[harmonic transition-state theory on r²SCAN+rVV10//rev-vdW-DF2] the reaction Al(N(CH3)2)2F* → Al(N(CH3)2)F* + N(CH3)2* on Al-terminated Ni2Al3(10-11) (remark: the same calculation in rev-vdW-DF2 missed its lab check on barriers): log10 of the forward rate constant in s⁻¹ at 200 °C = 4.4, log10 of the forward rate constant in s⁻¹ at 300 °C = 6.0, log10 of the forward rate constant in s⁻¹ at 400 °C = 7.1, log10 of the reverse rate constant in s⁻¹ at 300 °C, per site at unit coverages = 7.4, log10 of the reactive uptake coefficient per gas-surface collision at T = 300 °C = 0.0
[HSE] α-gallium mononitride, Cd_Ga-S_N, charge +1, spin 1/2, about C1 symmetry, nucleus: Ga with 4 N at 1.94 Å, 1.94 Å from the atom with the most spin: ⁶⁹Ga quadrupole coupling constant = 10.4 MHz, asymmetry of the EFG tensor = 0.54, net unpaired spin inside the atomic Voronoi polyhedron = -0.006 electrons, local s-channel spin population (PAW-sphere projection) = -0.005 electrons, spin-up minus spin-down p occupation in the atom's PAW sphere = -0.008 electrons, d-orbital spin population in the atom's PAW sphere = 0.009 electrons
[ωB97M-V//ωB97X-D3(BJ)] gas-phase oxidative addition NbHCp2 + N2H4 → NbH(NH2)2Cp2 (remark: this method missed its lab check on transition metals' reaction enthalpies): ΔrH(298 K) = -179.3 kJ mol⁻¹, ΔG of reaction at 100 °C and 1 bar = -110.6 kJ mol⁻¹, ΔG of reaction at 200 °C and 1 bar = -92.7 kJ mol⁻¹, ΔG of reaction at 300 °C and 1 bar = -75.2 kJ mol⁻¹, ΔG of reaction at 400 °C and 1 bar = -58.0 kJ mol⁻¹
[HISS + one-dimensional multiphonon theory with HSE06 coupling] wurtzite zinc monoxide (P6_3mc, #186), V_Zn-H_i, total magnetization (μB): 1 for q = 0, 0 for q = -1 (remark: such values missed their lab check badly, and real capture can be far faster): direct nonradiative multiphonon electron capture cross section at T = 300 K, initial charge state 0 = 7.2e-20 cm²
[rev-vdW-DF2] SiH2I on Co/Si-terminated CoSi(100) with 3.4 preadsorbed CH2CHCH2 per nm², surface cell area 1.17 nm² (remark: this method missed its lab check on clean surfaces; the layer rearranges into a higher form than its reference, and a lower one may exist): energy of formation from SiH4(g), HI(g) and H2(g) = -2.16 eV, change in E_ads with respect to the pristine surface (positive = less strongly bound) = 0.57 eV
[transition-state theory with Eckart tunneling on PBE0-D3(BJ)//ωB97X-D3(BJ)] gas-phase reaction Hf(CH3)2Cp2 + HOSiH2OSiH2OH → Hf(OSiH2OSiH2OH)(CH3)2Cp + CpH, path: direct proton transfer from the second OH; second reactant: a molecular model of a pair of neighbouring silanols; surface modeled: silica (remark: not checked against measurements; part of the path wasn't followed, so the barrier may be higher): decadic logarithm of the reaction rate constant in cm³ per molecule per second at 100 °C in the high-pressure limit = -23.0, decadic logarithm of the reaction rate constant in cm³ per molecule per second at 200 °C in the high-pressure limit = -21.9, decadic logarithm of the reaction rate constant in cm³ per molecule per second at 300 °C in the high-pressure limit = -21.2, decadic logarithm of the reaction rate constant in cm³ per molecule per second at 400 °C in the high-pressure limit = -20.6
[r²SCAN with half a core hole] a-GaZnO (Ga:Zn = 1:5), O atom (neighbours Ga at 1.83 Å (which has 4 O), Zn at 2.04 Å (4 O), Zn at 2.08 Å (4 O), Zn at 2.23 Å (5 O); 3.88 Å from the defect) at an O vacancy (charge +2; the missing O was bonded to 4 Zn; nearest metals Zn at 1.6 Å, Zn at 1.9 Å, Zn at 2.2 Å, Zn at 2.5 Å and Zn at 3.1 Å), broadening = 1 eV, energy calibrated to expt. ZnO peak (remark: such values missed their lab check; a learned potential made the glass; includes a lasting rearrangement of the glass): oxygen K-edge XAS onset (0.25 Mb cross-section threshold) = 532.08 eV, spectral centroid Ec of the oxygen K-edge absorption in the range 528 to 548 eV = 538.80 eV, O K-edge XAS peak position (1st of 4 peaks) = 534.4 eV, energy position of oxygen K-edge XANES peak 2 of 4 = 536.4 eV, O K-edge absorption peak energy (3rd of 4 peaks) = 538.9 eV, O K-edge XANES peak energy (peak 4 of 4) = 541.1 eV
[r²SCAN+rVV10] shorted capacitor of polar (Pca21) ZrO2 (001) on Ti-ended TiN(111) and under Mo(110), 8 cation planes thick, rock-salt TiN and bcc Mo strained to fit the film, abrupt single-domain model, polarization counted from cubic fluorite (remark: not checked against measurements): energy per unit area for upward polarization relative to downward = -0.67 J m-2, V_top for equally stable P↑ and P↓ states (first order) = 0.68 V
[PBEsol on r²SCAN+rVV10 geometries] free-standing HfO2 slab (parent phase: polar orthorhombic Pca21, orientation: (111), cation layers: 5), P ∥ c, 1×2 cell, 1 O²⁻ moved (P− face → P+ face) per 90 Å² (remark: not checked against measurements): formation energy per surface charge pair, referenced to the bare film (negative values are favorable) = -0.953 eV, vacuum level step across the film (positive-polarization side minus negative-polarization side) = 0.37 eV
[rev-vdW-DF2] Ir(111) (clean), band of the antisymmetric deformation of CH3 bonded to Si (mixed with the antisymmetric deformation of CH3 bonded to N; umbrella of CH3 bonded to N; 5 modes per cell) at the reacting site after the step SiMe3* → SiMe2* + Me* (earlier: SiMe3(NMe2) dissociates at its bond to NMe2), cell area 1.0 nm² (remark: not checked against measurements; the product may have lower forms): absolute IR intensity A per cell (E-field perpendicular to the surface) = 1.2 km/mol
[r²SCAN] diamond-cubic Ge (Fd-3m), Ga on Ge's site next to Sb on Ge's site, at the measured lattice, charge 0 (remark: such values missed their lab check; one k-point can split like atoms by about 0.3 eV): average change in germanium 2p binding energy from its perfect-crystal value for 3 atoms 3.0 Å from the defect center (initial-state approximation) = -0.34 eV, average change in germanium 2p binding energy from its perfect-crystal value for 3 atoms 3.3 Å from the defect center (initial-state approximation) = 0.19 eV, average change in germanium 2p binding energy from its perfect-crystal value for 5 atoms 4.2 Å from the defect center (initial-state approximation) = -0.04 eV, average change in germanium 2p binding energy from its perfect-crystal value for 3 atoms 5.0 Å from the defect center (initial-state approximation) = -0.09 eV
[DD-r²SCAN + one-dimensional multiphonon theory with HSE06 coupling] hafnon (hafnium(IV) silicate), N_O defect, total magnetization (μB): 0 for q = +1, 1 for q = 0 (remark: one charge is never the lowest (negative U); the same atoms are lower as another defect; the spin is unsure; a lower electronic state was found; one vibration describes it poorly; from an extrapolated curve; other routes probably dominate; such values missed their lab check badly, and real capture can be far faster): direct nonradiative multiphonon electron capture cross section at T = 300 K, initial charge state +1 = 2.9e-16 cm²
[HSE] 4H-SiC (P63mc), vanadium (V, which isn't a vacancy) on Si's site next to interstitial H, 4H polytype, charge -1, spin 1/2, on the hexagonal site of Si, about Cs symmetry, nucleus: C with 3 Si at 1.85 to 1.88 Å and 1 V at 1.97 Å, 1.97 Å from the atom with the most spin (remark: a mean over unlike nuclei or directions): ¹³C isotropic hyperfine parameter a_iso = -18.0 MHz, b(¹³C) (where A∥ = a + 2b) = -0.76 MHz, net unpaired spin inside the atomic Voronoi polyhedron = -0.028 electrons, local s-channel spin population (PAW-sphere projection) = -0.003 electrons, spin-up minus spin-down p occupation in the atom's PAW sphere = -0.024 electrons
[r²SCAN] Cu2O (Pn-3m), vacancy of O next to interstitial H, charge +1, atom: O with 4 Cu at 1.84 to 1.85 Å, 3.6 Å from the defect (remark: the H fills the vacancy): ground-state Bader charge of O = -1.09 e, Bader charge difference Δq of O (defective minus pristine crystal) = 0.01 e
[r²SCAN+rVV10 with HSE06 band edges] rhombohedral Bi2Se3 (R-3m), interstitial Na, with the pure elements as reservoirs (remark: a lower state may be missing; not checked against measurements): formation energy ΔEf with the Fermi level at the center of the bandgap = -1.72 eV, q minimizing the formation energy E_f(q) at EF = Eg/2 above the VBM = 1 e
[transition-state theory on PBEsol with r²SCAN+rVV10's prefactor] isolated Ag adatom on Cu(110) (remark: the same calculation in r2SCAN+rVV10 missed its lab check on barriers): hopping rate per path in the easiest direction at 25 °C = 1.6e+07 s⁻¹, hopping rate per path in the easiest direction at 100 °C = 1.6e+08 s⁻¹, hopping rate per path in the easiest direction at 250 °C = 2.3e+09 s⁻¹, hopping rate per path in the easiest direction at 400 °C = 1e+10 s⁻¹
[B3LYP-D4/C-PCM with no outer waters] aqueous [Pb(C2H4NO2)2], distorted seesaw, singlet, ligand bound by 2 amine N and 2 carboxyl O; ligand, in any protonation state: glycinate: maximum harmonic frequency ω_max = 3557 cm^-1
[r²SCAN] amorphous In-Ga-Zn-O (In:Ga:Zn = 1:3:6), O atom (bonded to 2 Ga and 2 Zn; 3.50 Å from the defect) at an O vacancy with one H 2.9 Å away (charge -1; as H on metal; the missing O was bonded to 1 Ga and 3 Zn; the metals nearest to the vacant site are Zn at 1.7 Å, Ga at 1.7 Å, Zn at 1.7 Å, Zn at 2.6 Å and Zn at 2.9 Å) (remark: not checked against measurements; a learned potential made the glass; metals trap two of the electrons, and in HSE06 such forms are almost never as stable as charge +1; without the cell's charged background, about 0.2 eV higher per unit of positive charge; with the core hole its sign may differ): initial-state ΔBE(O 1s) vs. the O mean in the defect-free film = 0.59 eV, initial-state oxygen 1s core-electron binding energy minus that of the same atom without the defect = -0.12 eV
[rev-vdW-DF2] O out-diffusion at the Ni/Si-terminated NiSi(010) surface, in the b < a < c setting, the most weakly bound of 6 O adatoms per cell (10.4 nm⁻²), from its most stable site up to 2.15 Å beneath the surface to its most stable site on the surface, the others remaining adsorbed (remark: not checked against measurements; a whole plane shifted sideways, so it may depend on the slab's size; metastable, as a structure with another adatom moved lies lower): overall barrier height excluding zero-point energy = 1.10 eV, zero-point energy correction to the barrier = -0.03 eV, ν0(300 °C) = 7.6e+12 s⁻¹
[r²SCAN with half a core hole] amorphous In-Ga-Zn-O (In:Ga:Zn = 3:1:1), O atom (neighbours Zn at 1.84 Å (which has 4 O), Ga at 1.87 Å (4 O), In at 2.16 Å (6 O); 2.16 Å from the defect) at an O vacancy (charge +2; the missing O was bonded to 1 In, 1 Ga and 1 Zn; nearest metals In at 2.1 Å, Ga at 2.1 Å, Zn at 2.4 Å, In at 3.2 Å and Ga at 3.3 Å), broadening = 1 eV, energy calibrated to expt. ZnO peak (remark: such values missed their lab check; a learned potential made the glass): oxygen K-edge XAS onset (0.25 Mb cross-section threshold) = 531.75 eV, spectral centroid Ec of the oxygen K-edge absorption in the range 528 to 548 eV = 538.98 eV, O K-edge XAS peak position (1st of 4 peaks) = 533.4 eV, energy position of oxygen K-edge XANES peak 2 of 4 = 535.0 eV, O K-edge absorption peak energy (3rd of 4 peaks) = 536.5 eV, O K-edge XANES peak energy (peak 4 of 4) = 543.8 eV
[HSE06 ΔSCF on r²SCAN+rVV10 geometries] hydroxylated cubic bixbyite Y2O3(111) (3.1 bridging OH/nm²), surface O atom (bonded to 3 Y, and to Zn of the adsorbate; 0.4 Å below the adsorbate-free surface's top heavy atom) beside the adsorbed product of the step O-H* + ZnEt2 → O-ZnEt* + C2H6, coverage = 0.52/nm2 (remark: its lab check passed, but had no case like this; the product may have lower forms): BE(O 1s) relative to E_vac of the surface prior to adsorption (single-line experimental calibration) = 532.89 eV, O 1s CLS relative to the substrate component = 0.09 eV
[r²SCAN] Si2N2O/Si(001) interface with a nearby nitrogen vacancy, 0.2 Å into Si from interface 1, 3-fold Si-coordinated site (remark: one site in one model; the same calculation in HSE06 missed its lab check): thermodynamic transition level ε(0/-1) relative to the Si valence band maximum = 0.53 eV
[r²SCAN+rVV10] ZnF2(110), reaction Zn(THF)* + 2 F* → Zn vacancy + ZnF2(THF)(g) at a top Zn atom (originally bonded to 5 F), 1.65 nm² cell (remark: not checked against measurements): energy change on desorption of the etch product = 4.66 eV
[HSE06 ΔSCF] amorphous Al2O3 on an amorphous SiO2 substrate, O atom (bonded to 1 Si at 1.63 Å and 1 Al at 1.69 Å with an angle of 124°; 4.7 Å from the defect's centre; 0.8 Å into the amorphous SiO2 from the interface) at interstitial H (charge -1; 2.2 Å into the amorphous Al2O3 from the interface) in a stack (remark: atoms' shifts narrowly missed their lab check; one small model of the interface; includes a wider rearrangement of the stack): O 1s chemical shift relative to the same atom in the absence of the defect = -0.56 eV
[ωB97M-V/SMD//B3LYP-D4] the aqueous cleavage of the Nb-O bond of NbO(OH)2-ONbO(OH)2 (a cluster model of Nb2O5) by HF with H3O⁺, 3 further explicit waters, etchant at 1 mol/L, its parts already together, a path on which the metal first binds the new group (remark: this method missed its lab check; a structure keeps a stray imaginary mode; includes the metal's uptake of water; the metal may hold too few waters; forms with a further bridge, which can be much lower, were left out): Gibbs free energy of the reactant complex relative to the separated reactants at 25 °C = -54.1 kJ mol⁻¹
[HSE06 on r²SCAN geometries] amorphous In-Ga-Zn-O (In:Ga:Zn = 1:4:1), O atom (bonded to 2 Ga and 1 Zn at 1.83 to 1.90 Å), defect-free, melt-quenched sample 6 (remark: such values missed their lab check; a learned potential made the glass): ¹⁷O C_Q = 5.21 MHz
[HISS] In on Hf's site near the interface of amorphous HfO2 on amorphous InGaZnO4, 0.4 Å into the amorphous HfO2 from interface 1, at a site bonded to 6 O (remark: one site in one model; a metastable level in HSE06; includes a wider rearrangement of the stack; involves a charge at which the stack's own anions bond to each other; not converged with the cell's size; the same calculation in HSE06 missed its lab check): E(+1/0) − EV, with EV of amorphous InGaZnO4 = 2.61 eV
[HSE] Ta_W in freestanding 1L WSe2 (2H phase, biaxial strain ε = −2%) (remark: such sites, shapes and spins missed their lab check): total spin moment, charge state +1 = 0.0 μB, Ta–Se bond length to the nearest neighbor (q = +1) = 2.55 Å, Bader net charge on tantalum in charge state +1 = 1.62 e, total spin moment, charge state 0 = 1 μB, Ta–Se bond length to the nearest neighbor (q = 0) = 2.55 Å, Bader net charge on tantalum in charge state 0 = 1.62 e
[r²SCAN+rVV10] anatase TiO2 with 3 Ta for Ti and 1 Li for Ti in 16 formula units, lowest arrangement found, stress-free, space group Pmm2, the ideal anatase cell's axes a ≤ b (remark: this method missed its lab check): soft-mode frequency (E ∥ a) = 251 cm^-1, frequency of the soft mode polarized along b = 49 cm^-1, soft-mode frequency along the c axis = 278 cm^-1, relative contribution of the soft mode to the lattice dielectric constant along a = 0.42, fractional soft-mode contribution to ε_ion along b = 0.18, soft-mode fraction of the ionic dielectric tensor component ε_ion,cc = 0.17
[PBEsol ΔSCF on HSE06 geometries] HfO2/SiO2 on Si(110), O atom (bonded to 3 Hf at 2.02 to 2.29 Å; 2.5 Å from the defect's centre; 4.5 Å into the amorphous HfO2 from the SiO2/HfO2 interface nearest the channel's lower face) at an O vacancy (charge 0; 4.8 Å into the amorphous HfO2 from the SiO2/HfO2 interface nearest the channel's upper face) in a stack (remark: atoms' shifts narrowly missed their lab check; one small model of the interface; includes this model's interface dipole): O 1s core-level shift relative to the mean binding energy inside the defect-free amorphous SiO2 on the channel's upper face = -1.49 eV, initial-state component of the O 1s BE shift with respect to the mean line in the undefected amorphous SiO2 on the channel's upper face = -0.15 eV, final-state contribution to the O 1s core-level shift, referenced to the mean line in the defect-free amorphous SiO2 on the channel's upper face = -1.34 eV
[HSE06 on r²SCAN geometries] α-phase Ga2O3 (space group R-3c) with 6.25% of the Ga atoms replaced by Sb (2.6×10²¹ cm⁻³), neutral dopants on a regular lattice, r2SCAN cell of the dopant-free crystal, SOC off (remark: not checked against measurements): computed average energy of the Sb s in-gap band measured from the valence-band maximum = 2.95 eV, computed Sb-s impurity band bottom relative to EV = 2.88 eV, computed top of the antimony s level in the band gap relative to the valence band maximum = 2.99 eV, f_occ of the Sb s in-gap level = 100 %, percentage of the Sb s defect level within the gap projected onto Sb = 37 %
[r²SCAN on HSE06 geometries] hexagonal La2O3 (P-3m1), vacancy of O next to interstitial H, charge -3, spin 1, on the O site with 4 La at a mean 2.39 Å, about C3v symmetry, nucleus: La with 7 O at 2.37 to 2.79 Å, 3.87 Å from the atom with the most spin, mean of 3 alike (remark: not fully relaxed): net unpaired spin inside the atomic Voronoi polyhedron = 0.043 electrons